| Compound | Space group | Theory | Result |
|---|---|---|---|
| C6H10BaNiO11 | Cc | r²SCAN+U+rVV10 | elastic constant C11 34.8 GPa; elastic constant C12 21.9 GPa; elastic constant C13 16.3 GPa; elastic constant C22 47.1 GPa; elastic constant C23 12.2 GPa; elastic constant C33 47.9 GPa |
| ScB9N | R-3m | DFT-r2SCAN | elastic constant C11 496 GPa; elastic constant C12 109 GPa; elastic constant C13 112 GPa; elastic constant C33 443 GPa; elastic constant C44 158 GPa; elastic constant C14 -44.9 GPa |